First-principles data

DFT (LDA) predicts that a freestanding sheet of NiF2 has a maximum local spin moment of 1.651 Bohr magnetons.

TPSS gives monoclinic Ta3SbO10 (Pm) (remark: doubtful) a CBM effective mass of 1.24 m_e.